First-principles data

interstitial H in amorphous InGaZnO4 of low density (4.75 g/cm³), charge +1, as a hydroxyl whose O is bonded to Zn at 1.95 Å, Zn at 2.14 Å, In at 2.25 Å, with the next O 1.57 Å from H by DFT (r2SCAN) (remark: a learned potential made the glass; this method's wavenumbers just missed their lab check) => harmonic vibrational frequency of the O-H stretch 2772 cm^-1, d_O-H 1.012 Å, QTAIM charge of H 0.61 e